DFT results

r2SCAN+D3(BJ)-ATM run on SnGaMg₄ in No. 123, (101)-oriented surface, 11.4-Å-thick slab finished: vacuum work function = 3.7 eV
HSE06 run on BeH₂ in No. 122, (110)-oriented surface, 5.6-Å-thick slab finished: ionization energy = 8.3 eV
r2SCAN+SOC run on W₆Ta₅Hf in No. 12, neutral N in an interstitial position, 24-atom supercell finished: average DOS within approximately ±0.4 eV of the Fermi level = 0.698 states/eV per atom
PBEsol run on Y2IrNi3 in R-3m, Co substituting for Ir, 1 in 4 finished: energy of substitution = 1.2 eV